First-principles data

crystal  symmetry  case  experiment  theory  remark  result
TaAs (tantalum arsenide)  -  (100)-oriented film, around 9 angstroms thick, outermost arsenic swapped out for germanium  -  PBE  -  DOS within ~0.2 eV of EF 0.649 states/eV per atom
rhombohedral GeSb2Te4 (GST124)  R-3m, #166  neutral Te self-interstitial, pure-element reservoirs, 28-atom supercell  -  PBE  doubtful: it includes the strain energy of another functional's geometry  E_form 2.6 eV
Pb2SSe  R-3m  (11-20) surface, 8.6 Å film  -  PBE  -  EA 3.4 eV
1T-HfSe2  P-3m1  sheet, 1 layer  -  HSE06@PBE  -  EA 4.6 eV
rhombohedral In5P3Sb2  R3m, #160  Si incorporated on the Sb sublattice (site 2 of 2), 25% Si doping  -  PBEsol  -  a 4.270 Å; c 53.37 Å; avg. dopant–NN distance (4 neighbors) 2.600 Å; relative change in volume per atom -2.784 %
Bi2Sb2Se3Te3  -  2D sheet  -  HSE06@PBE  -  computed largest energy gap near the Fermi level 0.768 eV; computed E_LUMO − E_HOMO 0.768 eV
Sr2SbPSe6  -  2D sheet  -  HSE06  -  computed bandgap energy 2.6 eV
beta-iron monoboride  -  (0 0 1) slab, thickness t = 8.0 Å  -  PBE  -  surface formation energy 2.7 J/m²
tetragonal ScMo2Ga4  I4/mmm, #139  (1 0 1) slab, thickness t = 4.1 Å  -  PBE  doubtful: it includes the strain energy of another functional's geometry  surface formation energy 1.1 J/m²
2H β-gallium selenide  -  2D sheet, number of layers: 1  GaSe (phase not stated): electron affinity 3.35 eV  PBE+D3(BJ)  -  EA 3.8 eV
hexagonal MoN (molybdenum mononitride)  P63/mmc, #194  (10-10) slab, thickness t = 7.4 Å  MoN (phase not stated): work function 5.33 eV (capacitor top electrode material)  PBE  -  work function 4.7 eV
HfGeZrTiO8  P2  -  -  PBEsol  -  ε(0) 17
NiAs-type IrSn  -  (10-10) slab, thickness t = 10.4 Å  -  r2SCAN  -  DOS within ~0.2 eV of EF 0.420 states/eV per atom
monoclinic InGaAl2Sb4  Cm, #8  (0 1 0) slab, thickness t = 4.4 Å  -  PBE+D3  -  ionisation energy 4.8 eV
α-tungsten trioxide  P4/nmm, #129  neutral missing W atom, 32-atom host supercell  -  PBE  doubtful  net magnetic moment of the simulation cell (spin only) 4 Bohr magnetons; highest spin magnetic moment among all atomic sites 1.994 Bohr magnetons
TaGe2  P6222  (0001) surface, 13.6 Å film  -  PBE  -  surface formation energy 1.7 J/m²
rhombohedral AgBiAsCl  R3m, #160  2D sheet, number of layers: 1  -  r2SCAN+D3(BJ)  doubtful  ionisation energy 4.1 eV
RuCuAl4  P21/m  -  -  SevenNet-l3i5 (machine-learned potential)  -  V/N 16 Å³/atom
BaCoFeAs2  I-4m2  (100) surface, 5.8 Å film  -  PBEsol  doubtful  work function 3.7 eV
orthorhombic SnGeSe2  Pmc21, #26  2D sheet, 2L  -  HSE06@PBE  -  computed bandgap energy 1.2 eV
Ba3SrSi8  R32  neutral Si vacancy (site 1 of 2), 24-atom cell  -  PBE+D3(BJ)  -  net magnetic moment of the simulation cell (spin only) 0.008 Bohr magnetons; highest spin magnetic moment among all atomic sites 0.001 Bohr magnetons
monoclinic La4O4SSe  P2/m, #10  -  -  PBEsol  -  computed bandgap energy 2.6 eV
rhombohedral ZrTiN2  R-3m, #166  -  -  PBEsol  -  DOS within ~0.2 eV of EF 0.387 states/eV per atom; mean magnitude of the group velocity on the Fermi surface 6.885 10⁵ m/s
orthorhombic B3NP2  Imm2, #44  (1 0 0) slab, thickness t = 4.5 Å  -  r2SCAN  -  work function 5.8 eV
rhombohedral Sn2SeO3  R-3m, #166  -  -  PBEsol  -  computed largest energy gap near the Fermi level 1.589 eV; computed E_LUMO − E_HOMO 1.589 eV
hexagonal MoSn2  P6222, #180  (0001) slab, thickness t = 9.8 Å  -  LDA  -  mean NN distance 2.739 Å; extent of the slab's atomic coordinates along the surface normal 7.599 Å; shortest interatomic contact 2.656 Å
tetragonal RuRhAl2  P4/mmm, #123  -  -  PBEsol  -  Debye temperature from elastic wave velocities 545.5 K
NiAgIn  P3m1  -  -  r2SCAN  -  V/N 16 Å³/atom
LuCoTeSe  P3m1  (11-20) surface, 7.5 Å film  -  LDA  -  DOS within ~0.2 eV of EF 0.982 states/eV per atom
trigonal HgZn5Se2Te4  P3m1, #156  Bi incorporated on the Se sublattice (next to 3 Hg and 1 Zn), 1 out of 6  -  PBEsol  -  a 4.244 Å; c 21.18 Å; avg. dopant–NN distance (4 neighbors) 2.740 Å; relative change in volume per atom 1.368 %
rhombohedral La2CrAlO6  R-3, #148  neutral missing Cr atom, 40-atom host supercell  -  WC  -  net magnetic moment of the simulation cell (spin only) 6 Bohr magnetons; highest spin magnetic moment among all atomic sites 1.923 Bohr magnetons
diamond cubic silicon  Fd-3m, #227  -  -  Tersoff (force field)  -  highest Γ-point phonon frequency of the simulation cell 626.8 cm⁻¹